When the gas-phase reaction CuCp(NMe3) → CuCp + NMe3 is calculated with PBE0-D3(BJ), the Cu-N distance to the leaving ligand in the reactant is 1.961 Å, the total Wiberg-Mayer bond order to the leaving ligand is 0.32, the relaxed force constant of the bond that breaks is 147 N/m, the Bader charge on the leaving ligand in the reactant is 0.11 e and the electronic dissociation energy to unrelaxed fragments is 161 kJ/mol.

We ran PBE0-D3(BJ) on the gas-phase reaction Cu(hfac)(N2) → Cu(hfac) + N2 (hfac: hexafluoroacetylacetonato) and found that its Cu-N distance to the leaving ligand in the reactant is 1.807 Å, its total Wiberg-Mayer bond order to the leaving ligand is 0.44, its relaxed force constant of the bond that breaks is 188 N/m, its Bader charge on the leaving ligand in the reactant is -0.09 e and its electronic dissociation energy to unrelaxed fragments is 102 kJ/mol.

When the gas-phase reaction Cu(nacnac)(NMe3) → Cu(nacnac) + NMe3 (nacnac: N,N'-dimethyl-2,4-pentanediiminato) is calculated with PBE0-D3(BJ), the Cu-N distance to the leaving ligand in the reactant is 2.047 Å, the total Wiberg-Mayer bond order to the leaving ligand is 0.21, the relaxed force constant of the bond that breaks is 86 N/m, the Bader charge on the leaving ligand in the reactant is 0.08 e and the electronic dissociation energy to unrelaxed fragments is 106 kJ/mol.

We ran PBE0-D3(BJ) on the gas-phase reaction Cu(acac)(NMe3) → Cu(acac) + NMe3 (acac: acetylacetonato) and found that its Cu-N distance to the leaving ligand in the reactant is 1.953 Å, its total Wiberg-Mayer bond order to the leaving ligand is 0.29, its relaxed force constant of the bond that breaks is 141 N/m, its Bader charge on the leaving ligand in the reactant is 0.13 e and its electronic dissociation energy to unrelaxed fragments is 162 kJ/mol.